Calculated properties

[HSE06+SOC] rhombohedral Sb2Te2S (space group R-3m): hole effective mass along the heaviest direction = 0.12 m₀, density of states effective mass of holes = 0.076 m₀, effective density of states for holes at T = 300 K = 5.3e+17 cm⁻³